Computed values

- Al4Si4AsP3 (space group Cm): DFT-r2SCAN formation energy per atom -0.42 eV/atom
- ZnGa2 (space group Fm-3m): mBEEF formation energy per atom 0.00 eV/atom
- TiRh2Zn (space group P4/mmm): DFT-HSE06 formation energy per atom -0.97 eV/atom
- Y2Cu2GeSn (space group P3m1): DFT-r2SCAN formation energy per atom -0.70 eV/atom